Q: What does rev-vdW-DF2 on r2SCAN+rVV10 geometries give for one Ne atom in bond-switching model of amorphous SiO₂ at normal density (at one cell's lowest site, centred 3.04 Å from the nearest atom of the undisturbed glass, closest contact Ne to O 3.05 Å) (remark: not checked against measurements; the glass is a bond-switching model)?
A: The gas insertion energy E_ins (w.r.t. the free gas, negative for binding) is -0.11 eV.

Q: What does r2SCAN give for a suspended (111)-oriented film, 1.07 nm in thickness, of AlNi in Pm3̄m, No. 221 (13 atomic layers, both faces Al-terminated, with 7.1 N atoms/nm² adsorbed in an ordered layer on the top face) (remark: not checked against measurements)?
A: The nitrogen adsorption energy ΔE_ads per adatom (referenced to ½ N₂, negative if favorable, without zero-point correction) is -0.22 eV.